DFT results

- Ga3PSb2 [#156], +1% uniaxial strain along [11-20]: PET-OMAD-S (machine-learned potential) E(ε) − E(0) 0.557 meV atom⁻¹, uniaxial normal stress (compression negative) 0.729 GPa
- HgBa2CuO4 [P4/mmm], +0.5% uniaxial strain along [100]: MACE-MPA-0 (machine-learned potential) E(ε) − E(0) 0.151 meV atom⁻¹, uniaxial normal stress (compression negative) 0.517 GPa
- Ta4NiAl11 [#21], -1% biaxial strain in the (001) plane: EAM (force field) (remark: doubtful: it relaxed to a cell whose proportions differ from the given one's by over 8%) E(ε) − E(0) 1.841 meV atom⁻¹, half-trace of the in-plane stress tensor (compression negative) -1.703 GPa
- Cd4Zn2S3Se3 [P3m1], +1.5% biaxial strain in the (0001) plane: Stillinger-Weber (force field) E(ε) − E(0) 4.609 meV atom⁻¹, half-trace of the in-plane stress tensor (compression negative) 1.986 GPa